compound; space group; theory; lattice parameter a [Å]; c [Å]
Ba2LaTaO6; R-3; DFT (r2SCAN); 6.155; 14.81